DFT results

| Formula | System | Functional | Remark | Result |
|---|---|---|---|---|
| fluorinated monoclinic HfO2(-111), with 18.3 F per nm² | surface F atom (bonded to Hf, and to Ti of the adsorbate; level with the adsorbate-free surface's top heavy atom; one of 2 alike) beside intact adsorbed TiCl4, coverage 0.76 per nm² | r2SCAN+rVV10 | the surface is metastable, as it has a lower form; partly dissociated, with a bond stretched by over 18%; a bond of the surface opens | interatomic distance between bonded F and Hf atoms 2.03 Å; length of the F-Ti bond to the adsorbed species 2.07 Å |
| zircon-type hafnium orthosilicate | vacancy–fluorine complex (v_O–F_O), q = -1, point group Cs | r²SCAN | - | minimum F-Hf bond distance at the defect site 2.059 Å; net μ_spin 0 μB |